With HSE06 band edges on the r²SCAN+rVV10 line-up, we obtain for a SrNbO₃/t-KNbO₃ (P4mm)/SrNbO₃ (001) junction with NbO₂-terminated electrodes at zero bias (short circuit) (17 cation planes thick, ending in KO, cubic perovskite SrNbO3 strained to fit the film, started as one domain, polarity named as it started) (remark: this method missed its lab check; the film split into two opposed domains, so its polarization and field are only means; sensitive to the k-mesh; carriers spilled into the film in r2SCAN+rVV10, so barriers and fields reflect a pinned band edge, not the interface; rough, as the potential in the film isn't linear) an electron Schottky barrier height with polarization pointing away from the interface of -0.23 eV, an EC − EF at the interface that the polarisation points towards of -0.22 eV, an EF − EV at the interface that the polarisation points away from of 3.11 eV and a hole Schottky barrier height with polarization pointing toward the interface of 3.10 eV.
With PBEsol on r²SCAN+rVV10 geometries, we obtain for a shorted capacitor of tetragonal (P4mm) PbTiO3 (001) between Ag(001) electrodes (16 cation planes thick, ending in TiO2 below and PbO above, fcc Ag strained to fit the film, abrupt single-domain model, polarized toward the top interface) (remark: the same calculation in HSE06 missed its lab check; the electrode is strained by up to 5.0%; sensitive to the k-mesh; a band edge is near the Fermi level in r2SCAN+rVV10, so carriers may spill into the film) an electron Schottky barrier height with polarization pointing away from the interface of 0.95 eV, an EC − EF at the interface that the polarisation points towards of 0.10 eV, an EF − EV at the interface that the polarisation points away from of 0.71 eV and a hole Schottky barrier height with polarization pointing toward the interface of 1.55 eV.
Calculations on an MFM capacitor at V = 0 (film: Pca21 Hf₀.₅Zr₀.₅O₂ (111), both electrodes: Ru (0001)) (6 cation planes thick, ordered alloy, hcp Ru strained to fit the film, abrupt single-domain model, polarization counted from cubic fluorite, with Sc in place of all the outermost cations and 1/2 O removed for each outermost cation at its top interface, polarized away from the top interface) with RPBE on r²SCAN+rVV10 geometries (remark: the same calculation in HSE06 missed its lab check) yield an electron Schottky barrier height with polarization pointing away from the interface of 1.97 eV, an EC − EF at the interface that the polarisation points towards of 1.77 eV, an EF − EV at the interface that the polarisation points away from of 2.13 eV and a hole Schottky barrier height with polarization pointing toward the interface of 2.33 eV.
Calculations on a shorted capacitor of tetragonal (P4mm) KNbO3 (001) between Rh-ended RhAl(001) electrodes (16 cation planes thick, ending in NbO2 below and KO above, CsCl-type RhAl strained to fit the film, abrupt single-domain model, polarized toward the top interface, reached by spontaneous reversal from the opposite polarity) with RPBE on r²SCAN+rVV10 geometries (remark: the same calculation in HSE06 missed its lab check; the electrode is strained by up to 5.6%; sensitive to the k-mesh; carriers spilled into the film in r2SCAN+rVV10, so barriers and fields reflect a pinned band edge, not the interface) yield an electron Schottky barrier height with polarization pointing away from the interface of -0.05 eV, an EC − EF at the interface that the polarisation points towards of -0.22 eV, an EF − EV at the interface that the polarisation points away from of 1.70 eV and a hole Schottky barrier height with polarization pointing toward the interface of 1.86 eV.
With LDA on r²SCAN+rVV10 geometries, we obtain for a shorted capacitor of polar (Pca21) HfO2 (111) between Ru(0001) electrodes (6 cation planes thick, hcp Ru strained to fit the film, abrupt single-domain model, polarization counted from cubic fluorite, with 1/2 O removed for each outermost cation at its top interface, polarized toward the top interface) (remark: the same calculation in HSE06 missed its lab check) an electron Schottky barrier height with polarization pointing away from the interface of 1.65 eV, an EC − EF at the interface that the polarisation points towards of 1.50 eV, an EF − EV at the interface that the polarisation points away from of 2.61 eV and a hole Schottky barrier height with polarization pointing toward the interface of 2.76 eV.
Calculations on a metal-ferroelectric-metal stack of (001)-oriented P4mm BaTiO₃ and Pt(001) electrodes at zero bias (17 cation monolayers, TiO₂ terminal planes, fcc Pt electrodes at the film's in-plane lattice, atomically sharp monodomain model, top-interface terminating cations all swapped for Sn, P↑ (toward the top interface)) with HSE06 band edges on the r²SCAN+rVV10 line-up (remark: this method missed its lab check) yield an electron Schottky barrier height with polarization pointing away from the interface of 0.89 eV, an EC − EF at the interface that the polarisation points towards of 2.03 eV, an EF − EV at the interface that the polarisation points away from of 2.47 eV and a hole Schottky barrier height with polarization pointing toward the interface of 1.33 eV.
Calculations on a shorted capacitor of polar (Pca21) Hf0.5Zr0.5O2 (001) between Cu(110) electrodes (8 cation planes thick, ordered alloy, fcc Cu strained to fit the film, abrupt single-domain model, polarization counted from cubic fluorite) with LDA on r²SCAN+rVV10 geometries (remark: the same calculation in HSE06 missed its lab check) yield an EC − EF at the interface that the polarisation points towards of 1.92 eV and a hole Schottky barrier height with polarization pointing toward the interface of 2.06 eV.
Calculations on a shorted capacitor of polar (Pca21) Hf0.5Zr0.5O2 (001) on Ti-ended TiN(111) and under Ta-ended TaN(111) (8 cation planes thick, ordered alloy, rock-salt TiN and rock-salt TaN strained to fit the film, abrupt single-domain model, polarization counted from cubic fluorite, polarized toward the top interface) with PBEsol with a finer k-mesh on r²SCAN+rVV10 geometries (remark: the same calculation in HSE06 missed its lab check) yield an electron Schottky barrier height with polarization pointing away from the interface of 0.83 eV, an EC − EF at the interface that the polarisation points towards of 1.56 eV, an EF − EV at the interface that the polarisation points away from of 3.22 eV and a hole Schottky barrier height with polarization pointing toward the interface of 2.49 eV.
Calculations on an MFM capacitor at V = 0 (film: Pca21 HfO₂ (001), both electrodes: Mo (110)) (8 cation planes thick, bcc Mo strained to fit the film, abrupt single-domain model, polarization counted from cubic fluorite, with 1 O removed for each outermost cation at its top interface, polarized toward the top interface) with HSE06 band edges on the r²SCAN+rVV10 line-up (remark: this method missed its lab check) yield an electron Schottky barrier height with polarization pointing away from the interface of 2.13 eV, an EC − EF at the interface that the polarisation points towards of 1.05 eV, an EF − EV at the interface that the polarisation points away from of 3.95 eV and a hole Schottky barrier height with polarization pointing toward the interface of 5.04 eV.
Calculations on an MFM capacitor at V = 0 (film: Pca21 ZrO₂ (001), both electrodes: W (110)) (8 cation planes thick, bcc W strained to fit the film, abrupt single-domain model, polarization counted from cubic fluorite, with 1/2 O removed and 1/2 F added for each outermost cation at its top interface, polarized away from the top interface) with PBEsol on r²SCAN+rVV10 geometries (remark: the same calculation in HSE06 missed its lab check) yield an electron Schottky barrier height with polarization pointing away from the interface of 1.15 eV, an EC − EF at the interface that the polarisation points towards of 1.63 eV, an EF − EV at the interface that the polarisation points away from of 2.70 eV and a hole Schottky barrier height with polarization pointing toward the interface of 2.22 eV.
With PBEsol with a finer k-mesh on r²SCAN+rVV10 geometries, we obtain for a ferroelectric Pca2_1 HfO₂(001) film sandwiched between Ti-terminated TiN(111) electrodes under short-circuit conditions (8 cation planes thick, rock-salt TiN strained to fit the film, abrupt single-domain model, polarization counted from cubic fluorite, with 1/2 F added for each outermost cation at its top interface, polarized toward the top interface) (remark: the same calculation in HSE06 missed its lab check) an electron Schottky barrier height with polarization pointing away from the interface of 0.90 eV, an EC − EF at the interface that the polarisation points towards of 0.66 eV, an EF − EV at the interface that the polarisation points away from of 3.47 eV and a hole Schottky barrier height with polarization pointing toward the interface of 3.71 eV.
With r²SCAN+rVV10, we obtain for a metal-ferroelectric-metal stack of (001)-oriented P4mm PbTiO₃ and Fe(001) electrodes at zero bias (monodomain ferroelectric of 17 cation planes with PbO terminations, bcc iron epitaxially strained to it, atomically sharp interfaces) (remark: the same calculation in HSE06 missed its lab check; carriers spilled into the film in r2SCAN+rVV10, so barriers and fields reflect a pinned band edge, not the interface; electrons in the film probably pin an interface's barrier) an electron Schottky barrier height with polarization pointing away from the interface of 0.59 eV, an EC − EF at the interface that the polarisation points towards of -0.04 eV, an EF − EV at the interface that the polarisation points away from of 1.42 eV and a hole Schottky barrier height with polarization pointing toward the interface of 2.05 eV.
With LDA on r²SCAN+rVV10 geometries, we obtain for an MFM capacitor at V = 0 (film: Pca21 ZrO₂ (111), both electrodes: Ru (0001)) (6 cation planes thick, hcp Ru strained to fit the film, abrupt single-domain model, polarization counted from cubic fluorite, with 1 O added for each outermost cation at its top interface, polarized toward the top interface) (remark: the same calculation in HSE06 missed its lab check) an electron Schottky barrier height with polarization pointing away from the interface of 1.35 eV, an EC − EF at the interface that the polarisation points towards of 1.78 eV, an EF − EV at the interface that the polarisation points away from of 2.43 eV and a hole Schottky barrier height with polarization pointing toward the interface of 2.00 eV.
Calculations on a slab of Pca2_1 Hf₀.₅Zr₀.₅O₂(111) in contact on both sides with the (111) surface of short-circuited platinum electrodes (6 cation planes thick, ordered alloy, fcc Pt strained to fit the film, abrupt single-domain model, polarization counted from cubic fluorite, with 1/2 N added for each outermost cation at its top interface, polarized away from the top interface) with r²SCAN+rVV10 (remark: the same calculation in HSE06 missed its lab check; an electrode reconstructed) yield an electron Schottky barrier height with polarization pointing away from the interface of 2.84 eV, an EC − EF at the interface that the polarisation points towards of 2.41 eV, an EF − EV at the interface that the polarisation points away from of 1.71 eV and a hole Schottky barrier height with polarization pointing toward the interface of 2.14 eV.
With HSE06 band edges on the r²SCAN+rVV10 line-up, we obtain for a metal-ferroelectric-metal stack of (001)-oriented P4mm PbTiO₃ and Au(001) electrodes at zero bias (17-cation-plane film with PbO termination, fcc Au electrodes coherently strained to the film, sharp interfaces, single domain) (remark: this method missed its lab check; the electrode is strained by up to 5.7%) an electron Schottky barrier height with polarization pointing away from the interface of 2.00 eV, an EC − EF at the interface that the polarisation points towards of 0.89 eV, an EF − EV at the interface that the polarisation points away from of 0.87 eV and a hole Schottky barrier height with polarization pointing toward the interface of 1.99 eV.
Calculations on a ferroelectric Pca2_1 Hf₀.₅Zr₀.₅O₂(001) film sandwiched between Ti-terminated TiN(111) electrodes under short-circuit conditions (8 cation planes thick, ordered alloy, rock-salt TiN strained to fit the film, abrupt single-domain model, polarization counted from cubic fluorite, with 1/2 O added and 1/2 H added for each outermost cation at its top interface, polarized away from the top interface) with TASK on r²SCAN+rVV10 geometries (remark: the same calculation in HSE06 missed its lab check; the film became distorted at an interface) yield an electron Schottky barrier height with polarization pointing away from the interface of 0.97 eV, an EC − EF at the interface that the polarisation points towards of 0.45 eV, an EF − EV at the interface that the polarisation points away from of 4.34 eV and a hole Schottky barrier height with polarization pointing toward the interface of 4.86 eV.
With RPBE on r²SCAN+rVV10 geometries, we obtain for a shorted MIM capacitor with a wurtzite Al₀.₆₇Sc₀.₃₃N(0001) dielectric and Mo(110) electrodes (8 cation planes thick, ordered alloy with zigzag chains of the rarer cation, bcc Mo strained to fit the film, abrupt single-domain model, with Nb in place of the metal of the electrode's first plane at its top interface, polarized toward the top interface) (remark: the same calculation in HSE06 missed its lab check) an electron Schottky barrier height with polarization pointing away from the interface of 0.91 eV, an EC − EF at the interface that the polarisation points towards of 1.21 eV, an EF − EV at the interface that the polarisation points away from of 2.08 eV and a hole Schottky barrier height with polarization pointing toward the interface of 1.78 eV.
With RPBE on r²SCAN+rVV10 geometries, we obtain for a shorted MIM capacitor with a wurtzite Al₀.₆₇Sc₀.₃₃N(0001) dielectric and Pt(111) electrodes (t = 8 cation planes, chain-ordered alloy with zigzag chains of the less abundant cation, fcc Pt lattice-matched to the film by strain, abrupt single-domain model, 1 ML Ti replacing the outermost electrode plane at the top interface, P away from the top interface) (remark: the same calculation in HSE06 missed its lab check; an electrode reconstructed) an electron Schottky barrier height with polarization pointing away from the interface of 0.49 eV, an EC − EF at the interface that the polarisation points towards of 2.05 eV, an EF − EV at the interface that the polarisation points away from of 2.59 eV and a hole Schottky barrier height with polarization pointing toward the interface of 1.02 eV.
Calculations on a ferroelectric Pca2_1 Hf₀.₅Zr₀.₅O₂(001) film sandwiched between B-terminated TiB₂(0001) electrodes under short-circuit conditions (tFE = 8 cation layers, ordered alloy, TiB₂ (AlB₂ type) strained to match the FE, single domain, abrupt electrode/FE interfaces, P = 0 for cubic fluorite) with PBEsol on r²SCAN+rVV10 geometries (remark: the same calculation in HSE06 missed its lab check) yield an EC − EF at the interface that the polarisation points towards of 2.70 eV and a hole Schottky barrier height with polarization pointing toward the interface of 1.40 eV.
With HSE06 band edges on the r²SCAN+rVV10 line-up, we obtain for an MFM capacitor at V = 0 (film: Pca21 Hf₀.₅Zr₀.₅O₂ (001), both electrodes: W (110)) (8 cation planes thick, ordered alloy, bcc W strained to fit the film, abrupt single-domain model, polarization counted from cubic fluorite, with Zr in place of all the outermost cations at its top interface, polarized toward the top interface) (remark: this method missed its lab check) an electron Schottky barrier height with polarization pointing away from the interface of 1.99 eV, an EC − EF at the interface that the polarisation points towards of 2.53 eV, an EF − EV at the interface that the polarisation points away from of 3.78 eV and a hole Schottky barrier height with polarization pointing toward the interface of 3.24 eV.
With HSE06 band edges on the r²SCAN+rVV10 line-up, we obtain for an MFM capacitor at V = 0 (film: Pca21 Hf₀.₅Zr₀.₅O₂ (001), both electrodes: Mo (110)) (down-polarized monodomain film of 8 cation planes, chemically ordered, abrupt contacts, mismatch taken up by straining the bcc Mo, cubic fluorite as the zero of P, top contact with a complete Sc layer replacing the outermost cations and 1/2 O missing per cation replaced) (remark: this method missed its lab check) an electron Schottky barrier height with polarization pointing away from the interface of 2.96 eV, an EC − EF at the interface that the polarisation points towards of 1.92 eV, an EF − EV at the interface that the polarisation points away from of 2.78 eV and a hole Schottky barrier height with polarization pointing toward the interface of 3.82 eV.
Calculations on a wurtzite-phase Al₀.₆₇Sc₀.₃₃N (0001) layer between two grounded Ru (0001) contacts (8 cation planes thick, ordered alloy with zigzag chains of the rarer cation, hcp Ru strained to fit the film, abrupt single-domain model, with 1 N added for each outermost cation at its top interface, polarized toward the top interface) with HSE06 band edges on the r²SCAN+rVV10 line-up (remark: this method missed its lab check) yield an electron Schottky barrier height with polarization pointing away from the interface of 1.88 eV, an EC − EF at the interface that the polarisation points towards of 2.31 eV, an EF − EV at the interface that the polarisation points away from of 2.41 eV and a hole Schottky barrier height with polarization pointing toward the interface of 1.98 eV.
With LDA on r²SCAN+rVV10 geometries, we obtain for an MFM capacitor at V = 0 (film: Pca21 HfO₂ (001), both electrodes: W (110)) (8 cation planes thick, bcc W strained to fit the film, abrupt single-domain model, polarization counted from cubic fluorite, with 1/2 O added and 1/2 H added for each outermost cation at its top interface, polarized away from the top interface) (remark: the same calculation in HSE06 missed its lab check) an electron Schottky barrier height with polarization pointing away from the interface of 1.66 eV, an EC − EF at the interface that the polarisation points towards of 1.96 eV, an EF − EV at the interface that the polarisation points away from of 2.64 eV and a hole Schottky barrier height with polarization pointing toward the interface of 2.34 eV.
Calculations on a short-circuited Rh(110)/ZrO₂(001)/Rh(110) capacitor with a monoclinic (P21/c) film (8 cation planes thick, polar-phase lattice imposed, twofold axis a aligned with the polar phase's long axis, fcc rhodium strained to the film, atomically sharp single-domain model) with PBEsol on r²SCAN+rVV10 geometries (remark: the same calculation in HSE06 missed its lab check) yield an electron injection barrier (average of top and bottom contacts) of 1.15 eV and a mean VBO of the two electrode interfaces (EF − EV) of 2.49 eV.